Computed values

When Sc4SbTeSeS (P2/m) is calculated with BEEF-vdW, the density of states within about 0.2 eV of the Fermi energy is 0.527 states/eV per atom.